Within MACE-MPA-0 (machine-learned potential), Li3PS4 [I-42m] (+0.75% biaxial strain in the (110) plane) is found to have an energy relative to the unstrained cell of 0.320 meV/atom and a mean in-plane stress, positive in tension of 0.344 GPa.

Within PET-OMat-S (machine-learned potential), monoclinic ZrCS [C2/m] (-2% equibiaxial strain in (001)) is found to have a volume of 15 Å³/atom.